Simulation summary

Crystal & Space group & Case & Functional & Remark & Result \\
\hline
K$_{3}$YB$_{2}$O$_{6}$ & Pnnm, no. 58 & - & DD-RSH-CAM & - & calculated widest gap in the density of states around E$_{F}$ 7.364 eV; calculated E$_{gap}$ (HOMO-LUMO) 7.364 eV \\
Ta3Nb2VN3 & Cm & - & GGA-PBEsol & - & formation energy from the elements -1.1 eV per atom \\
Cu$_{2}$HfS$_{3}$ & P2$_{1}$/m, no. 11 & - & HISS & - & calculated energy gap 1.8 eV \\
Cd$_{3}$ZnSTe$_{3}$(11$\bar{2}$0) surface & R3m, no. 160 & film 6.6 angstroms in thickness & HSE12 & - & calculated energy gap 2.6 eV \\
AgInSSe & I212121 & Ga substituting for In, 1 in 8 & B3LYP & - & calculated widest gap in the density of states around E$_{F}$ 1.461 eV; calculated E$_{gap}$ (HOMO-LUMO) 1.461 eV \\
K$_{3}$Zn$_{2}$F$_{7}$ & I4/mmm, no. 139 & Ca at the K position (Ca$_{\mathrm{K}}$) (12-fold site), 1 out of 6 & GGA-PBEsol & - & substitutional energy 0.1 eV \\
KAgF4 & I4/mcm & Cd substituting for Ag, 1 in 4 & HSE & - & cell length a 5.951 Å; c lattice constant 11.76 Å; change in average atomic volume -0.005 % \\
GeSb$_{2}$Te$_{4}$ (GST-124) & R3m, no. 160 & Cu at the Ge position (Cu$_{\mathrm{Ge}}$), 1 out of 4 & DFT-LDA & doubtful: it includes the strain energy of another functional's geometry & substitutional energy 0.6 eV \\
Sc4Ru3Si & P4/mmm & (110) surface, 4.6 Å film & r²SCAN & - & mean nearest-neighbour (NN) spacing 2.610 Å; height difference between the highest and lowest nuclei in the film 2.776 Å; closest atom–atom distance 2.571 Å \\
BiSbTe$_{3}$ & R3m, no. 160 & ultrathin sheet, 3L & r²SCAN+D3(BJ) & doubtful & electron affinity (EA) 4.4 eV \\
HfGe$_{4}$SiN$_{8}$ & R3m, no. 160 & neutral Ge-site vacancy (V$_{\mathrm{Ge}}$) (4-fold site), 28 atoms/cell & GGA-PBEsol & - & mean outward displacement of first-shell atoms from the defect site 0.177 Å; largest displacement magnitude among host-lattice atoms 0.205 Å \\
In$_{3}$Al$_{2}$P$_{2}$N$_{2}$As & Pm, no. 6 & - & r²SCAN & - & ρ 4.801 g/cc; mean nearest-neighbour (NN) spacing 2.194 Å; cell length a 6.585 Å; length of lattice vector b 3.814 Å; c lattice constant 15.66 Å; cell angle beta (conventional cell) 97.61 degrees \\
Hf2Zr2NbN5 & Imm2 & (010) surface, 4.5 Å film & HSE & - & calculated energy gap 0.0 eV \\
BeZnS$_{2}$ & - & (010)-cut slab, ~7 Å slab cut parallel to the {110} planes of the cubic parent structure & r²SCAN & - & IP 6.6 eV \\
Rb$_{2}$NiCl$_{5}$ & I4mm, no. 107 & - & DFT-LDA & - & magnetic moment per atom 0.1 Bohr magnetons per atom \\
Au3InSbBi & P21/m & (010) surface, 4.1 Å film & r²SCAN & - & calculated energy gap 0.0 eV \\